Calculated properties

Within at 1064 nm, r2SCAN carried to HSE06's gap by Miller's rule, AcGaTeO6 (P312) (wavelength: 1064) is found to have a d<sub>eff</sub> (1064 nm, best phase-matching direction) of 0.66 pm/V, a phase-matched figure of merit d_eff²/n³ at 1064 nm of 0.07 pm²/V², a powder SHG coefficient at 1064 nm of 0.71 pm/V and a d<sub>max</sub> at 1064 nm for E(2ω) ∥ E(ω) of 1.04 pm/V. RbK2(SeO3)F (Cm) (wavelength: 1064) was studied in at 1064 nm, r2SCAN carried to HSE06's gap by Miller's rule, where its d<sub>eff</sub> (1064 nm, best phase-matching direction) equals 0.21 pm/V, its phase-matched figure of merit d_eff²/n³ at 1064 nm equals 0.012 pm²/V², its powder SHG coefficient at 1064 nm equals 0.24 pm/V and its d<sub>max</sub> at 1064 nm for E(2ω) ∥ E(ω) equals 0.43 pm/V. Pb<sub>2</sub>(NO<sub>3</sub>)F<sub>3</sub> (No. 8) (wavelength: 1064) was studied in at 1064 nm, r2SCAN carried to HSE06's gap by Miller's rule, where its d<sub>eff</sub> (1064 nm, best phase-matching direction) equals 2.00 pm/V, its phase-matched figure of merit d_eff²/n³ at 1064 nm equals 0.69 pm²/V², its powder SHG coefficient at 1064 nm equals 1.71 pm/V and its d<sub>max</sub> at 1064 nm for E(2ω) ∥ E(ω) equals 2.87 pm/V.